DFT (PBEsol) run on Cu (Fm-3m), aluminum as a solute on the (111) face, Al adatom bound to the {100}-microfaceted (A) step of unreconstructed (557), terrace width 12.4 Å, Al spacing 7.6 Å along the step (remark: converged only to about 0.04 eV) finished: work-function shift Δφ with respect to the clean surface = -0.03 eV
DFT (PBEsol) run on Ru (P6_3/mmc), C atom adsorption on the (0001) surface, C in a mid-terrace hcp site, bound to 3 terrace Ru atoms, one C per 8.1 Å of step, close-packed A step (square microfacet), unreconstructed vicinal (01-19) surface, alternating A and B steps, mean terrace width 10.5 Å (remark: converged only to about 0.04 eV) finished: work-function shift Δφ with respect to the clean surface = 0.06 eV